We ran HSE06+D3 on ScBiTe₃ in R3m and found that its volume is 31.9 Å³ per atom.

We ran r2SCAN meta-GGA on the point defect Cr_{Pd}⁰ in CrPd₄Au₄ in I4/mmm (27-atom supercell, referenced to the pure elements) (remark: not the ground state; doubtful: it includes the strain energy of another functional's geometry) and found that its formation energy is 0.10 eV.